formula  space group  functional  mean distance d_avg of the 14 nearest atoms from the Rb site [Å]
Ba1 Rb2 Sn2 Te4  C2/m  HSE06  4.178